Simulation summary

[DFT (r2SCAN)] PbCdSn₂TeSe₃ (space group Pmmm, no. 47): heat of formation = -0.47 eV/atom
[r²SCAN+rVV10] K3CrH6 (space group Fm-3m) (remark: doubtful: it includes the strain energy of another functional's geometry): heat of formation = -0.31 eV/atom